DFT results

When MgSc3Pd12 in P4/mmm is calculated with r²SCAN, the electronic density of states near the Fermi level (within about 0.4 eV) is 0.714 states/eV per atom.
When a neutral Ni vacancy in Co2NiCuAl4 in P4/mmm (32-atom cell) is calculated with GGA-PBEsol, the electronic density of states near the Fermi level (within about 0.4 eV) is 0.517 states/eV per atom, the spin polarization near the Fermi level is -0.77 % and the maximum atom-resolved spin moment is 0.107 μB.
When a neutral Mg vacancy in MgZr3Ti2 in P4/mmm (24-atom cell) is calculated with GGA-PBEsol, the electronic density of states near the Fermi level (within about 0.4 eV) is 1.188 states/eV per atom.
When Nb substituting for Ti (7-fold site) in Ti5Se4 in I4/m (1 in 15) is calculated with GGA-PBEsol, the electronic density of states near the Fermi level (within about 0.4 eV) is 0.691 states/eV per atom.
When a neutral Mo interstitial in Ca6MoO8 in Fm-3m (30-atom cell) is calculated with r²SCAN, the electronic density of states near the Fermi level (within about 0.4 eV) is 0.038 states/eV per atom, the spin polarization near the Fermi level is 44.12 %, the net μ_spin per cell is 4 μB and the maximum atom-resolved spin moment is 1.864 μB.
We ran HISS on Mg9AlPd4Cu2 in P1 (far pair) and found that its electronic density of states near the Fermi level (within about 0.4 eV) is 0.281 states/eV per atom.
We ran HSE on a neutral Si vacancy (5-fold site) in MgLa2Rh4Si3 in P-4m2 (30-atom cell) and found that its electronic density of states near the Fermi level (within about 0.4 eV) is 0.400 states/eV per atom.
When the neutral O interstitial in La3Pd4 in R-3 (28-atom cell) is calculated with HSE, the electronic density of states near the Fermi level (within about 0.4 eV) is 0.438 states/eV per atom.
When a Te-for-Se substitution (site 3 of 4) in Nb2WReSe8 in Pmm2 (1 in 16) is calculated with MS-B86bl (remark: doubtful: the cells may differ in a second way, such as a distortion that only some of them made, so their differences needn't come from the stated change), the electronic density of states near the Fermi level (within about 0.4 eV) is 0.463 states/eV per atom, the net μ_spin per cell is 0.609 μB and the maximum atom-resolved spin moment is 0.329 μB.
We ran optPBE-vdW on the neutral H interstitial in Fe4CoPd2Ni in P4/mmm (32-atom cell) and found that its electronic density of states near the Fermi level (within about 0.4 eV) is 0.933 states/eV per atom, its spin polarization near the Fermi level is -39.73 %, its net μ_spin per cell is 53.23 μB and its maximum atom-resolved spin moment is 2.684 μB.
We ran r²SCAN on NbAl in P4/nmm and found that its electronic density of states near the Fermi level (within about 0.4 eV) is 0.664 states/eV per atom, its isotropic shear modulus μ (Hill approximation) is 58.08 GPa, its Young's modulus E in the Hill approximation is 152.0 GPa, its stiffness matrix element C11 is 185.3 GPa, its stiffness matrix element C12 is 105.3 GPa and its stiffness matrix element C13 is 89.44 GPa.
When a neutral O interstitial in MgTa3Fe8 in Cm (36-atom cell) is calculated with r²SCAN, the electronic density of states near the Fermi level (within about 0.4 eV) is 0.652 states/eV per atom, the spin polarization near the Fermi level is 5.94 %, the net μ_spin per cell is 45.96 μB and the maximum atom-resolved spin moment is 2.533 μB.
We ran GGA-PBEsol on a Sc-for-Zr substitution in ZrNbW4 in F-43m (1 in 4) and found that its electronic density of states near the Fermi level (within about 0.4 eV) is 0.525 states/eV per atom.
When a neutral Cu vacancy (next to 12 Cu) in Cu7Al in Fm-3m (32-atom cell) is calculated with r²SCAN, the electronic density of states near the Fermi level (within about 0.4 eV) is 0.283 states/eV per atom.
When a Pt-for-Pd substitution in VPd2Ag in P4/mmm (1 in 16) is calculated with r²SCAN, the electronic density of states near the Fermi level (within about 0.4 eV) is 0.825 states/eV per atom.
We ran GGA-PBEsol on a Fe-for-Cu substitution (site 3 of 3) in Y4CoCu3 in Pmm2 (1 in 12) and found that its electronic density of states near the Fermi level (within about 0.4 eV) is 0.852 states/eV per atom.